First-principles data

We ran ωB97M-V//ωB97X-D3(BJ) on gaseous Co(CO)(NO)(PMe3) (name: carbonyl(nitrosyl)(trimethylphosphine)cobalt) (remark: spin-contaminated) and found that its cation relaxation energy (E_relaxed − E_neutral geometry) is -0.43 eV and its negative-ion energy change on relaxing from the neutral's geometry is -0.35 eV.